indium(III) nitride (P4₂/mnm, tetragonal) was studied in mTASK, where its me* equals 0.06 m_e. Experimentally, InN (wurtzite, P63mc) has an electron mass of 0.07 m_e (at band edge).
niobia (Pmma, orthorhombic) (+2% biaxial strain in the (001) plane, other dimensions held) was studied in DFT-PBEsol, where its me* equals 0.54 m_e. In the lab, Nb2O5 (α) shows an electron mass of 4 m_e (oxygen-deficient, n-type, Seebeck effect).
Within DFT-PBEsol, CaN₂O₈Ti (P3̄, trigonal) (remark: doubtful: two programs disagree under PBEsol) is found to have a me* of 4.25 m_e.
ordered Zr₀.₇₅Ti₀.₂₅O₂ (I4̄2m, tetragonal) (-0.8% biaxial strain in the (001) plane) was studied in HLE17, where its me* equals 3.46 m_e.
C₃H₃BrO₂ (Cmc2₁, orthorhombic) (at 2 GPa) was studied in vdW-DF-C09 (remark: doubtful), where its me* equals 3.64 m_e.
Within LMBJ, BeCdMgS₄Sn (I4̄, tetragonal) is found to have a me* of 0.59 m_e.
Within vdW-DF2, SSe₂Y₂ (R3m, rhombohedral) is found to have a me* of 0.90 m_e.
PbSe₂Sn (Amm2, orthorhombic) was studied in optB86b-vdW, where its me* equals 0.20 m_e.
manganese(II) pyrovanadate (C2/c, monoclinic) was studied in DFT-r2SCAN (remark: doubtful), where its me* equals 2.18 m_e.
CCdFKO₃ (P6̄m2, hexagonal) (at 1.5 GPa) was studied in DFT-PBEsol, where its me* equals 0.41 m_e.
C₂Cl₄N₃P (Cmcm, orthorhombic) (+0.5% biaxial strain in the (001) plane) was studied in rev-vdW-DF2, where its me* equals 4.88 m_e.
C10H24P2O4 (C2/m) was studied in rVV10, where its me* equals 1.98 m_e.
Within rVV10, carbon dioxide (R3̄c, rhombohedral) is found to have a me* of 0.71 m_e.
gamma-nitrogen (N) (at 1 GPa) was studied in rVV10, where its me* equals 1.09 m_e.
C₅H₇Br₂N₅ (Pnma, orthorhombic) was studied in TASK, where its me* equals 2.98 m_e.
Within DFT-PBEsol, LaRb₂SSbTe₃ (Pm, monoclinic) (remark: doubtful) is found to have a me* of 0.23 m_e.
Within r2SCAN+D3(BJ), C₄H₈N₂O₂Se (P1̄, triclinic) (remark: doubtful: the cell may not be fully relaxed) is found to have a me* of 3.66 m_e.
Within DFT (LDA), N₃PSi₂ (P2₁, monoclinic) is found to have a me* of 0.54 m_e.
Within SOGGA11, O₆PbSr₂Zr (C2/m, monoclinic) is found to have a me* of 0.41 m_e.
Within DFT-HSE06, AcBiK₂S₄ (P2/m, monoclinic) (remark: doubtful) is found to have a me* of 0.41 m_e.
Cs4MgCdSn2 (C2/m) was studied in SOGGA (remark: doubtful: the gap is so narrow that the bands may be inverted), where its me* equals 0.35 m_e.
Within DFT-PBEsol, GaAlP2 (P-4m2) (at 2 GPa) is found to have a me* of 0.38 m_e.
Within rev-vdW-DF2, Hf₂S₅SeSn (P3m1, trigonal) (+3% biaxial strain in the (0001) plane) is found to have a me* of 0.62 m_e.
Sc₂Se₄SnTe (P1, triclinic) was studied in OFR2 (remark: doubtful), where its me* equals 0.78 m_e.
Within mTASK, Hf2Zr2S7Se (P3m1) (-1% uniaxial strain along [0001]) is found to have a me* of 0.71 m_e.
As₃Be₄Na (R3̄m, rhombohedral) was studied in SCAN+rVV10, where its me* equals 0.31 m_e.
Within DFT (LDA), CaSn₂Te₃ (P3̄m1, trigonal) (+2% biaxial strain in the (0001) plane) is found to have a me* of 0.15 m_e.
Within DFT (LDA), H₈NO₂PSi₂ (P2₁/c, monoclinic) is found to have a me* of 1.23 m_e.
Hf₂P₂PdRu (P4̄m2, tetragonal) was studied in TPSS, where its me* equals 0.43 m_e.
Within GLLB-SC, wurtzite gallium(III) phosphide (at 4 GPa) is found to have a me* of 0.32 m_e. As measured, GaP (zincblende, F-43m) at ambient pressure has an electron mass of 0.35 m_e.
Within rev-vdW-DF2, AlIn₂Se₂Te (Cm, monoclinic) is found to have a me* of 0.10 m_e.
Within DFT-PBEsol, BaCaO₄Sn (Cmc2₁, orthorhombic) is found to have a me* of 0.43 m_e.